Calculated properties

Formula & System & Method & Remark & Shortest edge of the pseudocubic cell [Å] & Middle edge of the pseudocubic cell [Å] & Longest edge of the pseudocubic cell [Å] \\
\hline
non-polar orthorhombic (Pbcn) HfO2 with N on 1.56% of the anion sites and H on 1.56% of the anion sites & variable-cell relaxation to zero stress, Hf32O62NH supercell & r²SCAN+rVV10 & not checked against measurements & 4.909 & 5.204 & 5.705 \\
lutetium-doped Hf0.5Zr0.5O2 in the polar Pca2_1 phase, Lu on 6.25% of cation sites with compensating V_O on 1.56% of O sites & -2% biaxial strain relative to the polar phase's (001) plane, lowest-energy orientation for this phase, one Hf15Zr15Lu2O63 SQS cell & GGA-PBEsol & not checked against measurements & 4.944 & 5.143 & 5.271 \\